r2SCAN on HSE06 geometries run on alpha-Al2O3 in R-3c, La on Al's site next to a vacancy of O, charge +1, spin 1/2, about C1 symmetry, nucleus: O with 4 Al at 1.87 to 1.98 Å, 3.3 Å from the atom with the most spin (remark: in a test radical the isotropic part was over 25% off the all-electron value) finished: isotropic ¹⁷O HFCC = -42.3 MHz, anisotropic part b of the ¹⁷O hyperfine interaction (A∥ = a_iso + 2b) = -6.75 MHz